Q: What does r2SCAN+rVV10 give for HfSeTe (C2/m) (-1.5% uniaxial strain along [010])?
A: The electronic DOS g(EF) is 0.099 states/eV per atom.

Task: estimate the optB88-vdW result for InGaAsSb (No. 160).
Answer: electronic DOS g(EF) 0.115 states/eV per atom

Task: estimate the PBEsol result for SrSc₂NbO₆ (No. 155) (under 6 GPa).
Answer: electronic DOS g(EF) 0.599 states/eV per atom

Q: What does PBE give for vanadium mononitride (No. 225) (under 9 GPa)?
A: The electronic DOS g(EF) is 0.822 states/eV per atom and the mean Fermi speed is 4.633 10⁵ m/s.

Task: estimate the PBE result for CoCuAl (No. 156).
Answer: electronic DOS g(EF) 0.817 states/eV per atom, mean Fermi speed 2.517 10⁵ m/s, near-EF spin polarization -50.13 % and largest atomic spin magnetic moment 1.137 μ_B

Q: What does LDA give for Fe₃Ir₄In (No. 47)?
A: The electronic DOS g(EF) is 1.406 states/eV per atom, the near-EF spin polarization is -24.94 % and the largest atomic spin magnetic moment is 2.903 μ_B.

Q: What does PBE give for anti-CdI2-type silver(I) oxide?
A: The electronic DOS g(EF) is 0.695 states/eV per atom and the mean Fermi speed is 3.495 10⁵ m/s.

Q: What does PBE give for a 2D form of Ga₂Se₂Te (lattice parameters set to Sb₂Se₂Te values)?
A: The electronic DOS g(EF) is 0.573 states/eV per atom.

Task: estimate the AM05 result for TaNbC₂ (No. 187).
Answer: electronic DOS g(EF) 0.797 states/eV per atom and mean Fermi speed 3.738 10⁵ m/s

Q: What does r2SCAN+rVV10 give for La₂TiGaO₆ (No. 123) (under 5 GPa)?
A: The electronic DOS g(EF) is 0.251 states/eV per atom and the largest atomic spin magnetic moment is 0.401 μ_B.

Task: estimate the PBE+D3(BJ) result for NbWS₂Se₂ (No. 187).
Answer: electronic DOS g(EF) 0.507 states/eV per atom

Task: estimate the r2SCAN+SOC result for SnGe (No. 186).
Answer: electronic DOS g(EF) 0.011 states/eV per atom

Task: estimate the PBE result for CSi₃ (No. 115).
Answer: electronic DOS g(EF) 0.105 states/eV per atom

Q: What does r2SCAN give for SrZrC₄ (No. 12)?
A: The electronic DOS g(EF) is 0.246 states/eV per atom.

Q: What does SCAN give for PtMoSe₃Te (No. 156)?
A: The electronic DOS g(EF) is 0.417 states/eV per atom.

Task: estimate the LDA (VWN) result for TiNb (No. 221).
Answer: electronic DOS g(EF) 2.061 states/eV per atom

Task: estimate the PBE result for PdPtGeSi (Pm) (at 7.5 GPa).
Answer: electronic DOS g(EF) 0.246 states/eV per atom

Task: estimate the PBEsol result for YMg₂ (No. 191).
Answer: electronic DOS g(EF) 0.704 states/eV per atom and mean Fermi speed 4.553 10⁵ m/s

Task: estimate the rev-vdW-DF2+U result for Y₂CoTiO₆ (No. 225) (lattice parameters set to La₂CoTiO₆ values).
Answer: electronic DOS g(EF) 0.249 states/eV per atom, near-EF spin polarization 85.98 % and largest atomic spin magnetic moment 0.821 μ_B

Q: What does PBEsol give for VB (Fm-3m)?
A: The electronic DOS g(EF) is 0.266 states/eV per atom, the mean Fermi speed is 4.290 10⁵ m/s, the G_VRH is 151.1 GPa, the Young's modulus (Voigt–Reuss–Hill average) is 376.9 GPa, the stiffness matrix element C11 is 591.1 GPa and the stiffness matrix element C12 is 76.89 GPa.

Q: What does revPBE give for cubic titanium monocarbide?
A: The electronic DOS g(EF) is 0.149 states/eV per atom.

Q: What does LDA (VWN) give for VTaNbC₃ (No. 156)?
A: The electronic DOS g(EF) is 0.401 states/eV per atom.

Task: estimate the PBE result for Bi₂SbS₃ (No. 164) (under 0.5 GPa) (remark: doubtful).
Answer: electronic DOS g(EF) 0.587 states/eV per atom

Q: What does r2SCAN give for Gd₂Au₂GaBi (No. 187)?
A: The electronic DOS g(EF) is 0.485 states/eV per atom, the near-EF spin polarization is 10.38 % and the largest atomic spin magnetic moment is 7.221 μ_B.